| Crystal | Space group | Case | Functional | Remark | Enthalpy relative to the Fddd structure [meV/atom] |
|---|---|---|---|---|---|
| CoIn$_{2}$ | P6$_{2}$22, hexagonal | 7.5 GPa | hybrid DFT (HSE06) | doubtful: it includes the strain energy of another functional's geometry | 7.600 |